Simulation summary

According to PBEsol, Sr2BiTaO6 (R-3, no. 148) (biaxial ε∥ = +1%, (0001) plane) has a lowest optical phonon at the zone centre (negative if imaginary) of 70.92 cm⁻¹, a mean electronic relative permittivity of 5.564, a long-wavelength refractive index (mean over directions) of 2.359 and a birefringence (extraordinary less ordinary index) of -0.055.
According to GFN1-xTB (tight binding), Al2PAs (R3m, no. 160) has a lowest optical phonon at the zone centre (negative if imaginary) of 42.96 cm⁻¹.
At the LDA level, Y2InN3 (P-3m1, no. 164) shows a lowest optical phonon at the zone centre (negative if imaginary) of 98.22 cm⁻¹.
According to PBE, wurtzite gallium phosphide has a lowest optical phonon at the zone centre (negative if imaginary) of 74.72 cm⁻¹.
According to GFN1-xTB (tight binding), NbMoS4 (P2/m) has a lowest optical phonon at the zone centre (negative if imaginary) of -117.1 cm⁻¹.
According to PBEsol, tetragonal PbTiO3 (P4mm) has a lowest optical phonon at the zone centre (negative if imaginary) of 89.34 cm⁻¹, a mean electronic relative permittivity of 7.188, a long-wavelength refractive index (mean over directions) of 2.681 and a birefringence (extraordinary less ordinary index) of -0.109. In the lab, it shows an electronic permittivity of 6.25 and a refractive index of 2.75 (tetragonal, at 589 nm).
At the EAM (force field) level, CoPtPdAg (Pmmm, no. 47) shows a lowest optical phonon at the zone centre (negative if imaginary) of 117.0 cm⁻¹.
According to MACE-MPA-0 (machine-learned potential), lithium bismuthide (Fm-3m, no. 225) (constrained to the Li3Zn lattice) has a lowest optical phonon at the zone centre (negative if imaginary) of 217.9 cm⁻¹.
According to PET-MAD-S 1.6 (machine-learned potential), Ag2CuSn (P-6m2, no. 187) has a lowest optical phonon at the zone centre (negative if imaginary) of 42.57 cm⁻¹.
According to MACE-MPA-0 (machine-learned potential), germanium monosulfide (R3m, no. 160) (under biaxial strain of -4.5% in the (0001) plane, other dimensions fixed) has a lowest optical phonon at the zone centre (negative if imaginary) of 170.7 cm⁻¹.
At the SevenNet-l3i5 (machine-learned potential) level, InGaN2 (P-4m2, no. 115) shows a lowest optical phonon at the zone centre (negative if imaginary) of 146.9 cm⁻¹.
At the PET-OMat-S+D3(BJ) (machine-learned potential) level, In2AlSbAs2 (P3m1) (-0.8% biaxial strain in the (0001) plane) shows a lowest optical phonon at the zone centre (negative if imaginary) of 29.70 cm⁻¹.
At the PET-MAD-S 1.6 (machine-learned potential) level, SnSi5C4Ge2 (P3m1) shows a lowest optical phonon at the zone centre (negative if imaginary) of 59.66 cm⁻¹.
According to PBE, zinc oxide (P42/mnm, no. 136) ([001] axis strained by +2%, remaining dimensions unchanged) has a lowest optical phonon at the zone centre (negative if imaginary) of 60.20 cm⁻¹.
At the SevenNet-l3i5 (machine-learned potential) level, Bi2PbSnO6 (R-3, no. 148) shows a lowest optical phonon at the zone centre (negative if imaginary) of 56.60 cm⁻¹.
At the PBEsol level, WC-type niobium nitride (P-6m2, no. 187) shows a lowest optical phonon at the zone centre (negative if imaginary) of 525.9 cm⁻¹.
According to SevenNet-l3i5 (machine-learned potential), ReO3-type tungsten trioxide (-4.5% [001] uniaxial strain) has a lowest optical phonon at the zone centre (negative if imaginary) of -226.8 cm⁻¹.
At the PBE+U level, a 2D form of chromium(III) oxychloride shows a lowest optical phonon at the zone centre (negative if imaginary) of 83.03 cm⁻¹.
At the GFN1-xTB (tight binding) level, PbSi5N8 (F-43m, no. 216) shows a lowest optical phonon at the zone centre (negative if imaginary) of 163.4 cm⁻¹.
According to SevenNet-l3i5 (machine-learned potential), InGaO3 (R3c, no. 161) (-0.8% [11-20] uniaxial strain) has a lowest optical phonon at the zone centre (negative if imaginary) of 128.4 cm⁻¹.
At the rigid-ion Morse (force field) level, calcium zirconate (P3m1, no. 156) (biaxial ε∥ = +1%, (0001) plane) shows a lowest optical phonon at the zone centre (negative if imaginary) of 174.7 cm⁻¹.
At the PET-OMAD-S (machine-learned potential) level, IrCu3Al8 (C222, no. 21) shows a lowest optical phonon at the zone centre (negative if imaginary) of 59.86 cm⁻¹.
According to PBEsol, AlH2F (P4/mmm) (on the lattice of GaH2F) (remark: doubtful: two programs disagree under PBEsol) has a lowest optical phonon at the zone centre (negative if imaginary) of -80.69 cm⁻¹.
At the PET-OMat-S (machine-learned potential) level, WSO6 (P4/mmm, no. 123) shows a lowest optical phonon at the zone centre (negative if imaginary) of -727.6 cm⁻¹.